Crystal  System  Method  Remark  Result
a-InGaZnO (In:Ga:Zn = 10:1:1)  O atom (bonded to 4 In at 2.18 to 2.24 Å), defect-free, quenched sample 7  r²SCAN with semicore states  such values missed their lab check; a learned potential made the glass  electric quadrupole coupling constant C_Q of the O-17 nucleus -3.58 MHz
non-crystalline In-Ga oxide of metal composition In:Ga = 2:1  O atom (bonded to 4 In; 3.11 Å from the defect) at an O vacancy holding one H (charge -1; as H on metal; the missing O was bonded to 1 In and 2 Ga; nearest metals In at 1.7 Å, Ga at 1.9 Å, Ga at 2.4 Å, In at 3.2 Å and Ga at 3.4 Å)  HSE06 on r²SCAN geometries  such values missed their lab check; a learned potential made the glass; it may ionize in a larger cell; metals trap two of the electrons, and in HSE06 such forms are almost never as stable as charge +1  electric quadrupole coupling constant C_Q of the O-17 nucleus -1.00 MHz
non-crystalline In-Zn oxide of metal composition In:Zn = 1:5  O atom (bonded to 4 Zn at 2.01 to 2.11 Å), defect-free, quenched sample 6  LAK on r²SCAN geometries  such values missed their lab check; a learned potential made the glass  electric quadrupole coupling constant C_Q of the O-17 nucleus 2.55 MHz
amorphous In-Ga-Zn oxide (In:Ga:Zn = 3:2:1)  O atom (bonded to 2 In and 2 Ga; 2.82 Å from the defect) at an O vacancy holding two H (charge 0; as two H on metals; the missing O was bonded to 2 In, 1 Ga and 1 Zn; nearest metals Zn at 1.7 Å, Ga at 2.0 Å, In at 2.8 Å, In at 2.8 Å and In at 3.2 Å)  r2SCAN  such values missed their lab check; a learned potential made the glass; includes a lasting rearrangement of the glass  electric quadrupole coupling constant C_Q of the O-17 nucleus 4.98 MHz; asymmetry parameter η of the electric field gradient tensor 0.26
a-InGaZnO (In:Ga:Zn = 2:3:1)  O atom (bonded to 3 In and 1 Zn at 1.97 to 2.36 Å), defect-free, quenched sample 6  LAK on r²SCAN geometries  such values missed their lab check; a learned potential made the glass  electric quadrupole coupling constant C_Q of the O-17 nucleus -1.59 MHz
In₂O₃ in the amorphous state  O atom (bonded to 3 In; 3.85 Å from the defect) at an O vacancy holding one H (charge -1; as H on metal; the missing O was bonded to 3 In; nearest metals In at 1.7 Å, In at 1.9 Å, In at 2.2 Å, In at 3.3 Å and In at 3.7 Å)  LAK on r²SCAN geometries  such values missed their lab check; a learned potential made the glass; the structure isn't a minimum in HSE06; it may ionize in a larger cell; metals trap two of the electrons, and in HSE06 such forms are almost never as stable as charge +1  electric quadrupole coupling constant C_Q of the O-17 nucleus 4.24 MHz
non-crystalline In-Ga oxide of metal composition In:Ga = 1:5  O atom (bonded to 1 In and 2 Ga; 3.73 Å from the defect) at an O vacancy holding two H (charge +2; as one H on metal and a hydroxyl; the missing O was bonded to 3 Ga; nearest metals Ga at 1.8 Å, Ga at 2.1 Å, Ga at 2.1 Å, Ga at 3.1 Å and Ga at 3.6 Å)  LAK on r²SCAN geometries  such values missed their lab check; a learned potential made the glass  electric quadrupole coupling constant C_Q of the O-17 nucleus 5.62 MHz
non-crystalline Ga-Zn oxide of metal composition Ga:Zn = 2:1  O atom (neighbours Ga at 1.84 Å (which has 4 O), Ga at 1.88 Å (3 O), Zn at 1.94 Å (4 O); 2.94 Å from the defect) at an O vacancy (charge 0; the missing O was bonded to 3 Ga; nearest metals Ga at 1.4 Å, Ga at 1.9 Å, Ga at 2.7 Å, Zn at 3.2 Å and Ga at 3.5 Å)  HSE06 on r²SCAN geometries  such values missed their lab check; a learned potential made the glass  electric quadrupole coupling constant C_Q of the O-17 nucleus 4.92 MHz; asymmetry parameter η of the electric field gradient tensor 0.33
non-crystalline In-Ga oxide of metal composition In:Ga = 1:2  O atom (bonded to 1 In and 2 Ga; to 2 In and 2 Ga without the defect; 3.27 Å from the defect) at an O vacancy holding one H (charge -1; as H on metal; the missing O was bonded to 1 In and 2 Ga; nearest metals Ga at 1.8 Å, In at 2.1 Å, Ga at 2.4 Å, In at 3.0 Å and Ga at 3.6 Å)  r2SCAN  such values missed their lab check; a learned potential made the glass; it may ionize in a larger cell; metals trap two of the electrons, and in HSE06 such forms are almost never as stable as charge +1  electric quadrupole coupling constant C_Q of the O-17 nucleus -3.46 MHz; asymmetry parameter η of the electric field gradient tensor 0.13
a-InGaZnO (In:Ga:Zn = 1:3:2)  O atom (bonded to 1 In and 2 Ga; 3.92 Å from the defect) (the lower in coupling of 2 such) at interstitial H (charge +1; as a hydroxyl; nearest metals Ga at 2.4 Å, Ga at 2.5 Å, Ga at 2.5 Å, Zn at 2.6 Å and In at 3.1 Å)  LAK on r²SCAN geometries  such values missed their lab check; a learned potential made the glass  electric quadrupole coupling constant C_Q of the O-17 nucleus 4.50 MHz
non-crystalline Ga-Zn oxide of metal composition Ga:Zn = 1:1  O atom (bonded to 1 Ga and 2 Zn; 3.92 Å from the defect) at interstitial H (charge -1; as a hydroxyl; nearest metals Zn at 2.2 Å, Zn at 2.3 Å, Zn at 2.4 Å, Zn at 2.5 Å and Zn at 2.8 Å)  HSE06 on r²SCAN geometries  such values missed their lab check; a learned potential made the glass; metals trap two of the electrons; includes a lasting rearrangement of the glass  electric quadrupole coupling constant C_Q of the O-17 nucleus 3.31 MHz
a-InGaZnO (In:Ga:Zn = 1:2:1)  O atom (bonded to 1 In, 1 Ga and 1 Zn at 1.83 to 2.14 Å), defect-free, quenched sample 5  r²SCAN with semicore states  such values missed their lab check; a learned potential made the glass  electric quadrupole coupling constant C_Q of the O-17 nucleus 2.82 MHz
a-InGaZnO (In:Ga:Zn = 3:1:1)  O atom (bonded to 2 In and 1 Ga; 2.80 Å from the defect) at an O vacancy holding one H (charge +1; as H on metal; the missing O was bonded to 3 In and 1 Zn; nearest metals In at 2.1 Å, In at 2.2 Å, Zn at 2.2 Å, In at 2.4 Å and Ga at 2.9 Å)  HSE06 on r²SCAN geometries  such values missed their lab check; a learned potential made the glass  electric quadrupole coupling constant C_Q of the O-17 nucleus 6.12 MHz
amorphous In-Ga-Zn oxide (In:Ga:Zn = 1:4:1)  O atom (bonded to 1 In and 2 Ga; 2.71 Å from the defect) at interstitial H (charge -1; as H on metal; nearest metals In at 1.8 Å, In at 3.0 Å, Ga at 3.1 Å, Ga at 3.2 Å and Ga at 3.2 Å)  LAK on r²SCAN geometries  such values missed their lab check; a learned potential made the glass; usually not the lowest form at this charge; includes a lasting rearrangement of the glass  electric quadrupole coupling constant C_Q of the O-17 nucleus 6.19 MHz
non-crystalline In-Zn oxide of metal composition In:Zn = 2:1  O atom (bonded to 3 In and 1 Zn at 1.96 to 2.21 Å), defect-free, quenched sample 4  r²SCAN with semicore states  such values missed their lab check; a learned potential made the glass  electric quadrupole coupling constant C_Q of the O-17 nucleus 1.73 MHz
non-crystalline In-Zn oxide of metal composition In:Zn = 1:3  O atom (bonded to 1 In and 3 Zn; 3.22 Å from the defect) at interstitial H (charge -1; as a hydroxyl; nearest metals Zn at 2.2 Å, Zn at 2.4 Å, Zn at 2.5 Å, Zn at 2.5 Å and Zn at 2.6 Å)  r2SCAN  such values missed their lab check; a learned potential made the glass; it may ionize in a larger cell; metals trap two of the electrons, and in HSE06 such forms are almost never as stable as charge +1  electric quadrupole coupling constant C_Q of the O-17 nucleus -1.61 MHz; asymmetry parameter η of the electric field gradient tensor 0.53